| formula | functional | remark | result |
|---|---|---|---|
| melt-quenched amorphous Al0.53B0.28Na0.14Ge0.05O1.385 | r²SCAN+rVV10 | a learned potential made the glass | density 2.759 g/cm³; Young's modulus 83.4 GPa; mean coordination of the cations 4.23; mean bond length 1.836 Å; formation energy -2.84 eV/atom |
| melt-quenched amorphous Si0.7Sr0.3O1.7 | a learned potential | - | density 2.983 g/cm³; number density 66.31 atoms/nm³; mean coordination of the cations 4.81 |
| a-Ni–Pd (80 at.% Ni and 20 at.% Pd) | DFT-r2SCAN | a learned potential made the glass | density 9.633 g/cm³; mean coordination 12.2; mean bond length 2.538 Å; formation energy 0.120 eV/atom |
| melt-quenched amorphous Co0.59Si0.14B0.27 | DFT-r2SCAN | a learned potential made the glass | density 7.402 g/cm³; mean coordination 11.5; mean bond length 2.350 Å; formation energy -0.101 eV/atom |
| melt-quenched amorphous Ge0.26As0.18Se0.56 | r²SCAN+rVV10 | a learned potential made the glass | density 4.328 g/cm³; Young's modulus 17.6 GPa; mean coordination 2.70; mean bond length 2.410 Å; formation energy -0.132 eV/atom |
| a-Co0.64W0.11B0.11P0.14 | DFT-r2SCAN | a learned potential made the glass | density 9.742 g/cm³; mean coordination 11.7; mean bond length 2.462 Å; formation energy -0.0366 eV/atom |
| melt-quenched amorphous Hf0.7Ga0.3O1.85 | r²SCAN+rVV10 | a learned potential made the glass | density 8.323 g/cm³; Young's modulus 129 GPa; mean coordination of the cations 5.83; mean bond length 2.053 Å; formation energy -3.25 eV/atom |
| Si-B-Y-O glass (cation ratio Si:B:Y = 36:35:29) | r²SCAN+rVV10 | a learned potential made the glass | density 3.225 g/cm³; Young's modulus 70.8 GPa; mean coordination of the cations 4.52; mean bond length 1.869 Å; formation energy -3.09 eV/atom |
| melt-quenched amorphous As0.08Sb0.13Te0.79 | r²SCAN+rVV10 | a learned potential made the glass | density 5.748 g/cm³; Young's modulus 19.5 GPa; mean coordination 2.47; mean bond length 2.835 Å; formation energy 0.0808 eV/atom |
| melt-quenched amorphous Sn0.57Al0.35In0.08O1.785 | r²SCAN+rVV10 | a learned potential made the glass | density 5.620 g/cm³; Young's modulus 136 GPa; mean coordination of the cations 5.43; mean bond length 1.998 Å; formation energy -2.20 eV/atom |
| Ta-Ge-Nb-Pb-O glass (cation ratio Ta:Ge:Nb:Pb = 54:22:18:6) | r²SCAN+rVV10 | a learned potential made the glass | density 6.210 g/cm³; Young's modulus 81.6 GPa; mean coordination of the cations 5.42; mean bond length 1.981 Å; formation energy -2.68 eV/atom |
| melt-quenched amorphous Ge0.45Se0.29S0.26 | r²SCAN+rVV10 | a learned potential made the glass | density 4.114 g/cm³; Young's modulus 28.0 GPa; mean coordination 2.89; mean bond length 2.401 Å; formation energy -0.178 eV/atom |
| melt-quenched amorphous Al0.64Sr0.22Hf0.07Si0.07O1.46 | r²SCAN+rVV10 | a learned potential made the glass | density 3.864 g/cm³; Young's modulus 99.3 GPa; mean coordination of the cations 5.04; mean bond length 2.065 Å; formation energy -3.29 eV/atom |
| a-Zr0.6Fe0.26Pd0.14 | DFT-r2SCAN | a learned potential made the glass | density 7.410 g/cm³; mean coordination 12.3; mean bond length 2.996 Å; formation energy -0.105 eV/atom |
| melt-quenched amorphous Si0.33S0.67 | r²SCAN+rVV10 | a learned potential made the glass | density 1.765 g/cm³; Young's modulus 11.1 GPa; mean coordination 2.66; mean bond length 2.138 Å; formation energy -0.600 eV/atom |
| melt-quenched amorphous Ge0.32As0.17Se0.51 | r²SCAN+rVV10 | a learned potential made the glass | density 4.534 g/cm³; Young's modulus 23.1 GPa; mean coordination 2.78; mean bond length 2.430 Å; formation energy -0.116 eV/atom |
| amorphous La59Si30Al11 oxide | r²SCAN+rVV10 | a learned potential made the glass | density 5.020 g/cm³; Young's modulus 80.9 GPa; mean coordination of the cations 5.84; mean bond length 2.268 Å; formation energy -3.50 eV/atom |
| melt-quenched amorphous Ge0.17S0.83 | r²SCAN+rVV10 | a learned potential made the glass | density 2.341 g/cm³; Young's modulus 10.9 GPa; mean coordination 2.34; mean bond length 2.164 Å; formation energy -0.103 eV/atom |
| melt-quenched amorphous Ga0.37Sn0.3Zr0.22Zn0.11O1.705 | r²SCAN+rVV10 | a learned potential made the glass | density 5.750 g/cm³; Young's modulus 123 GPa; mean coordination of the cations 5.34; mean bond length 2.022 Å; formation energy -2.27 eV/atom |
| amorphous Ge17Se83 | r²SCAN+rVV10 | a learned potential made the glass | density 4.158 g/cm³; Young's modulus 11.9 GPa; mean coordination 2.34; mean bond length 2.371 Å; formation energy -0.0684 eV/atom |
| melt-quenched amorphous aluminum oxynitride (N/(N+O) = 0.3) | r²SCAN+rVV10 | a learned potential made the glass | density 3.106 g/cm³; Young's modulus 185 GPa; mean coordination of the cations 4.27; mean bond length 1.830 Å; formation energy -2.60 eV/atom |
| melt-quenched amorphous Ge0.5Te0.36Se0.14 | r²SCAN+rVV10 | a learned potential made the glass | density 5.359 g/cm³; Young's modulus 30.0 GPa; mean coordination 3.00; mean bond length 2.644 Å; formation energy 0.0163 eV/atom |
| amorphous Ni62B19Si19 | DFT-r2SCAN | a learned potential made the glass | density 7.289 g/cm³; mean coordination 11.4; mean bond length 2.383 Å; formation energy -0.287 eV/atom |
| amorphous Hf58Sc42 oxide | r²SCAN+rVV10 | a learned potential made the glass | density 7.382 g/cm³; Young's modulus 142 GPa; mean coordination of the cations 6.26; mean bond length 2.111 Å; formation energy -3.76 eV/atom |